Calculated properties

orthorhombic AlIn$_{3}$SbAs$_{3}$ (Amm2)
functional: optPBE-vdW
remark: without LO-TO splitting
highest Γ-point phonon frequency: 315 cm^-1

tetragonal GaCuMg$_{4}$ (I422), +3% equibiaxial strain in (100)
functional: PBEsol
DOS near E$_{F}$ (about ±0.2 eV): 0.353 states/eV per atom
elastic strain energy: 4.791 meV/atom
average in-plane stress (tensile positive): 1.565 GPa